HSE gives pseudowollastonite-type YSiO$_{2}$N [No. 15] a calculated minimum vertical gap between the valence and conduction bands of 5.78 eV and a calculated E$_{g}$ (with SOC) of 5.77 eV.

HSE gives cubic Cs$_{2}$RbRhF$_{6}$ [No. 225] a calculated minimum vertical gap between the valence and conduction bands of 4.69 eV, a calculated E$_{g}$ (with SOC) of 4.57 eV and a calculated minimum direct band gap with spin-orbit coupling of 4.57 eV.

r²SCAN+U gives rhombohedral NaFeO$_{3}$ [No. 148] a calculated minimum vertical gap between the valence and conduction bands of 1.76 eV.

r²SCAN+rVV10 gives monoclinic Cs$_{2}$K$_{3}$NaI$_{6}$ [No. 12] a calculated minimum vertical gap between the valence and conduction bands of 4.29 eV and a calculated E$_{g}$ (with SOC) of 4.00 eV.